First-principles data

We ran r²SCAN+rVV10 on Pd4Pt9Hg4Bi10 intermetallic (No. 2) and found that its crystal density is 14.34 g/cm3, its energy relative to the most stable decomposition products is 57 meV per atom, its cohesive energy is 3.96 eV/atom and its DOS(EF) is 0.41 per eV per atom.
When As15Te2S16Br15 (No. 1) (spin-restricted) is calculated with HSE06+D3, the crystal density is 4.38 g/cm3.
When Ca4SiTe2 (No. 122) is calculated with r2SCAN meta-GGA, the crystal density is 3.61 g/cm3, the energy relative to the most stable decomposition products is 59 meV per atom and the cohesive energy is 3.78 eV/atom.
We ran r2SCAN meta-GGA on the calcium hafnium nitride CaHfN2 (No. 186) and found that its crystal density is 7.75 g/cm3 and its cohesive energy is 6.19 eV/atom.
When Ni2CuZn2Si (P4/mmm) is calculated with GGA-PBEsol, the crystal density is 8.14 g/cm3, the energy relative to the most stable decomposition products is 30 meV per atom and the DOS(EF) is 0.34 per eV per atom.
We ran r²SCAN+rVV10 on the gallium telluride Ga2Te3 (No. 82) and found that its crystal density is 5.59 g/cm3, its energy relative to the most stable decomposition products is 49 meV per atom and its cohesive energy is 3.05 eV/atom. When Ga2Te3 (F-43m) is measured, the cohesive energy is 3.04 eV per atom (heats of formation). When Ga2Te3 (cubic, F-43m) is measured, the density is 5.57 g/cm³ (298 K).
We ran r²SCAN+rVV10 on the zinc tungsten oxide Zn3WO6 (No. 148) and found that its crystal density is 7.24 g/cm3, its energy relative to the most stable decomposition products is 96 meV per atom and its cohesive energy is 4.93 eV/atom.
When chalcopyrite LiGaSe2 is calculated with r²SCAN+rVV10, the crystal density is 4.24 g/cm3, the energy relative to the most stable decomposition products is -75 meV per atom and the cohesive energy is 3.56 eV/atom. When LiGaSe2 (Pna21) is measured, the density is 4.24 g/cm³ (single crystal, calculated from X-ray cell).
When ordered InAs0.5P0.5 (No. 122) is calculated with r²SCAN+rVV10, the crystal density is 5.21 g/cm3, the energy relative to the most stable decomposition products is 2 meV per atom and the cohesive energy is 3.33 eV/atom.
When the zirconium tin selenide Zr5Sn6Se16 (No. 8) is calculated with rev-vdW-DF2, the crystal density is 5.59 g/cm3, the energy relative to the most stable decomposition products is 25 meV per atom and the DOS(EF) is 0.22 per eV per atom.
When Sr2CaZn2 intermetallic (No. 139) is calculated with r2SCAN meta-GGA, the crystal density is 3.59 g/cm3, the energy relative to the most stable decomposition products is 32 meV per atom, the cohesive energy is 1.88 eV/atom and the DOS(EF) is 0.71 per eV per atom.
We ran r2SCAN meta-GGA on Sr4As2Se (No. 122) and found that its crystal density is 4.56 g/cm3, its energy relative to the most stable decomposition products is -14 meV per atom and its cohesive energy is 3.86 eV/atom.
We ran r2SCAN meta-GGA on Pd16S7 (I-43m) and found that its crystal density is 8.72 g/cm3, its cohesive energy is 3.92 eV/atom and its DOS(EF) is 0.587 per eV per atom.
We ran r2SCAN meta-GGA on the lithium palladium hydride Li3Pd2H3 (No. 139) (spin-restricted) and found that its crystal density is 4.95 g/cm3, its cohesive energy is 2.92 eV/atom and its DOS(EF) is 0.129 per eV per atom.
We ran r2SCAN meta-GGA on the copper tantalum oxide Cu3Ta4O12 (No. 204) and found that its crystal density is 8.51 g/cm3, its energy relative to the most stable decomposition products is 24 meV per atom, its cohesive energy is 6.50 eV/atom and its DOS(EF) is 0.39 per eV per atom.
When Sc2AuB3 (P-3m1) is calculated with r2SCAN meta-GGA, the crystal density is 7.15 g/cm3, the energy relative to the most stable decomposition products is 113 meV per atom, the cohesive energy is 5.79 eV/atom and the DOS(EF) is 0.41 per eV per atom.
When the rubidium bismuth oxide RbBiO3 (No. 62) is calculated with r2SCAN meta-GGA, the crystal density is 6.47 g/cm3, the energy relative to the most stable decomposition products is 83 meV per atom and the cohesive energy is 3.49 eV/atom.
We ran r²SCAN+rVV10 on Ba5Sb4Te3 (No. 12) and found that its crystal density is 5.25 g/cm3, its energy relative to the most stable decomposition products is 66 meV per atom, its cohesive energy is 3.93 eV/atom and its DOS(EF) is 0.09 per eV per atom.
When CoGaAl2O6 (P2/c) is calculated with r2SCAN meta-GGA, the crystal density is 5.27 g/cm3, the energy relative to the most stable decomposition products is 24 meV per atom and the cohesive energy is 5.66 eV/atom.
We ran r2SCAN meta-GGA on the titanium tin boride Ti6Sn2B (No. 225) and found that its crystal density is 5.87 g/cm3, its energy relative to the most stable decomposition products is 49 meV per atom, its cohesive energy is 4.97 eV/atom and its DOS(EF) is 0.92 per eV per atom.
We ran r2SCAN meta-GGA on Sr7O(AsO4)4 (No. 166) and found that its crystal density is 4.44 g/cm3, its energy relative to the most stable decomposition products is 76 meV per atom and its cohesive energy is 5.06 eV/atom.
We ran r²SCAN+U on Sr2CePtO6 (P21/c) and found that its crystal density is 7.13 g/cm3 and its energy relative to the most stable decomposition products is -8 meV per atom.
When Y2HfTe4S (Pnma) is calculated with r²SCAN+rVV10, the crystal density is 6.94 g/cm3, the energy relative to the most stable decomposition products is 110 meV per atom and the cohesive energy is 5.03 eV/atom.
When Zr5CN4 (No. 194) is calculated with r2SCAN meta-GGA, the crystal density is 7.08 g/cm3, the energy relative to the most stable decomposition products is 13 meV per atom, the cohesive energy is 7.30 eV/atom and the DOS(EF) is 0.22 per eV per atom.
When the niobium vanadium oxide NbV2O6 (No. 7) is calculated with r²SCAN+U, the crystal density is 5.02 g/cm3.
We ran r2SCAN meta-GGA on LiCu2Al (Fm-3m) and found that its crystal density is 5.39 g/cm3, its cohesive energy is 3.45 eV/atom and its DOS(EF) is 0.265 per eV per atom.
We ran r2SCAN meta-GGA on the silver copper sulfide Ag3CuS3 (No. 176) (spin-restricted) and found that its crystal density is 4.44 g/cm3, its cohesive energy is 3.06 eV/atom and its DOS(EF) is 0.507 per eV per atom.
When the rubidium protactinium phosphide RbPa2P3 (No. 164) is calculated with r2SCAN meta-GGA, the crystal density is 6.66 g/cm3, the cohesive energy is 5.09 eV/atom and the DOS(EF) is 0.763 per eV per atom.
When Gd12CuIn3O24 (R-3) is calculated with r2SCAN meta-GGA, the crystal density is 7.54 g/cm3, the energy relative to the most stable decomposition products is 22 meV per atom and the cohesive energy is 6.34 eV/atom.
We ran r2SCAN meta-GGA on the yttrium gallium hafnium nitride Y2GaHf3N3 (No. 12) and found that its crystal density is 9.74 g/cm3, its cohesive energy is 6.45 eV/atom and its DOS(EF) is 0.286 per eV per atom.
When SbSeCl (No. 147) (spin-restricted) is calculated with r²SCAN+D4, the crystal density is 4.53 g/cm3.
We ran r2SCAN meta-GGA on TiB3O6 (P63/m) and found that its crystal density is 2.43 g/cm3, its energy relative to the most stable decomposition products is 45 meV per atom and its cohesive energy is 6.71 eV/atom.